Computed values

the gas-phase protolysis Cu(P(CH3)3)(acac) + HI → Cu(P(CH3)3)I + Hacac, Hacac: acetylacetone (enol), acac: acetylacetonate by ωB97X-D3(BJ) => H–O internuclear separation for the new bond in the second-listed product 1.01 Å, Mayer bond index for the H-O bond formed in the second product 0.86
gas-phase reaction Mo(CO)5 + Si(OH)(OSiH3)3 → MoH(OSi(OSiH3)3)(CO)5, second reactant: a molecular model of a lone silanol; surface modeled: silica by ωB97X-D3(BJ) (remark: the path may end in a higher isomer of the product) => distance in the product between the formerly bonded H and O atoms 3.66 Å, Mayer bond order of the broken H-O bond in the product 0.00, Mo-H Mayer BO (bond formed, product) 0.69